Simulation summary

| crystal | system | theory | remark | migration energy of the Zr–vacancy pair on Mo sites along [010] [eV] | migration energy of the Zr–vacancy pair on Mo sites along [1̄00] [eV] |
|---|---|---|---|---|---|
| Zr diffusion along the coincidence interface of Mo(001) with TiN(001) | matched at 8:9 surface cells, rotated by 45°, TiN strained by -0.7% and -0.7% | r2SCAN meta-GGA | this method missed its lab check; an idealized interface | 2.33 | 2.33 |